We ran DD-PBE0 on HSE06 geometries on S on O's site next to Zr on Hf's site in monoclinic HfO2 (space group P21/c) (charge -1, spin 1/2, on the O site with 3 Hf at a mean 2.08 Å, about C1 symmetry, nucleus: Zr with 6 O at 2.18 to 2.28 Å and 1 S at 2.40 Å, part of the defect and with the most spin) and found that its net spin on the atom (in its Voronoi cell) is 0.472 electrons.